According to harmonic transition-state theory on optB88-vdW//rev-vdW-DF2, the surface reaction Ru(PF$_{2}$)$_{2}$(PF$_{3}$)_ads → Ru(PF$_{2}$)$_{2}$_ads + PF$_{3}$_ads over Ru(0001) (remark: the same calculation in rev-vdW-DF2 missed its lab check on barriers) has a log10 of the reverse rate coefficient in s⁻¹ per surface site at 300 °C, for unit coverages of the reacting species of 9.5.
According to harmonic transition-state theory on RPBE//rev-vdW-DF2, the reaction HCHO* → HCO* + H* on Si-terminated C49-TiSi2(021) (axes a < c < b) has a log10 of the reverse rate coefficient in s⁻¹ per surface site at 300 °C, for unit coverages of the reacting species of 6.0 and a log10 of the reactive sticking probability at 300 °C of -4.0.
According to harmonic transition-state theory on rev-vdW-DF2, the dissociation of adsorbed H$_{2}$ into 2 H adatoms on Mo(321) with SiCl preadsorbed at 5.4 nm⁻² (1.11 nm² cell) (remark: this method missed its lab check on clean surfaces' barriers; an adsorbed state may be short-lived; the layer is metastable) has a log10 of the reverse rate coefficient in s⁻¹ per surface site at 300 °C, for unit coverages of the reacting species of 5.5.
At the harmonic transition-state theory on optB88-vdW//rev-vdW-DF2 level, the surface reaction Rh(cyclo[C(CH$_{2}$)CHCHCHCH])(chd)(ads) → Rh(chd)(ads) + cyclo[C(CH$_{2}$)CHCHCHCH](ads) on Rh(211) (chd: 1,3-cyclohexadiene) (remark: the same calculation in rev-vdW-DF2 missed its lab check on barriers; no saddle, as the path falls straight to the products) shows a log10 of the reverse rate coefficient in s⁻¹ per surface site at 300 °C, for unit coverages of the reacting species of 5.0.
According to harmonic transition-state theory on r²SCAN+rVV10//rev-vdW-DF2, the reaction SiCl* → Cl* + Si* on Si-terminated tetragonal MoSi2(112) precovered with 4.8 Si per nm² (1.24 nm² cell) (remark: the same calculation in rev-vdW-DF2 missed its lab check on clean surfaces' barriers; an adsorbed state may be short-lived; the barrier may be far too high, as the path may not begin at the reactant's lowest pose; the surface itself rearranges; a lower path, on which other bonds change too, may exist) has a log10 of the reverse rate coefficient in s⁻¹ per surface site at 300 °C, for unit coverages of the reacting species of 1.8.
At the harmonic transition-state theory on optB88-vdW//rev-vdW-DF2 level, the reaction O2* → 2 O* on Mo/N-terminated β-Mo2N(001) (remark: the same calculation in rev-vdW-DF2 missed its lab check on barriers; it probably has a faster way to split; no saddle, as the path falls straight to the products; a reactant or product has no intact minimum) shows a log10 of the reverse rate coefficient in s⁻¹ per surface site at 300 °C, for unit coverages of the reacting species of -19.7.
According to harmonic transition-state theory on RPBE//rev-vdW-DF2, the reaction between surface-bound AlI and H that leaves Al and HI adsorbed on an Al$_{3}$Ta(110) surface terminated by aluminum (remark: probably too high; only an estimate, as no saddle converged) has a log10 of the reverse rate coefficient in s⁻¹ per surface site at 300 °C, for unit coverages of the reacting species of 13.0.
According to harmonic transition-state theory on rev-vdW-DF2, the reaction C2H2* → 2 CH* on Ir(111) precovered with 16.5 Si per nm² (1.03 nm² cell) (remark: this method missed its lab check on clean surfaces' barriers; the surface itself rearranges; the layer rearranges into a lower form than its reference; the layer has a lower arrangement that the search missed; the layer is metastable) has a log10 of the reverse rate coefficient in s⁻¹ per surface site at 300 °C, for unit coverages of the reacting species of -14.0.
According to harmonic transition-state theory on optB88-vdW//rev-vdW-DF2, CoH(PF$_{3}$)$_{3}$(a) → CoH(PF$_{3}$)$_{2}$(a) + PF$_{3}$(a), CoAl(110), Al/Co termination (remark: the same calculation in rev-vdW-DF2 missed its lab check on barriers; a lower path, on which other bonds change too, may exist; a reactant or product has no intact minimum) has a log10 of the reverse rate coefficient in s⁻¹ per surface site at 300 °C, for unit coverages of the reacting species of 2.3.
According to harmonic transition-state theory on RPBE//rev-vdW-DF2, the surface reaction CHNH$_{2}$_ads → NH$_{2}$_ads + CH_ads on NbSi$_{2}$(10$\bar{1}$2), Si termination has a log10 of the reverse rate coefficient in s⁻¹ per surface site at 300 °C, for unit coverages of the reacting species of -6.7.
At the harmonic transition-state theory on optB88-vdW//rev-vdW-DF2 level, the reaction CH* → C* + H* on Si-terminated TiSi(210) (axes b < c < a) (remark: the same calculation in rev-vdW-DF2 missed its lab check on barriers; the surface itself rearranges) shows a log10 of the reverse rate coefficient in s⁻¹ per surface site at 300 °C, for unit coverages of the reacting species of 6.5.
According to harmonic transition-state theory on r²SCAN+rVV10//rev-vdW-DF2, the breakup of surface-bound SiH$_{3}$OC(CH$_{3}$)(CHC(CH$_{3}$)(O)) into surface-bound acac and SiH$_{3}$ fragments on the IrSi(011) slab terminated by silicon (bulk cell edges b < a < c) (acac: acetylacetonate) (remark: the same calculation in rev-vdW-DF2 missed its lab check on barriers; the path may rise further; it probably has a faster way to split; only an estimate, as no saddle converged; further bonds break past the saddle) has a log10 of the reverse rate coefficient in s⁻¹ per surface site at 300 °C, for unit coverages of the reacting species of -7.2 and a log10 of the reactive sticking probability at 300 °C of 0.0.